Simulation summary

crystal; space group; case; theory; E_strained − E_unstrained [meV/atom]; uniaxial stress σ (positive in tension) [GPa]
CdCN2; R-3m, no. 166; uniaxial strain ∥ [11-20]: -1.5%; r²SCAN+rVV10; 0.790; -1.298
R-Nb2O5; C2/m; -2% uniaxial strain along [010]; DFT (r2SCAN); 4.171; -4.686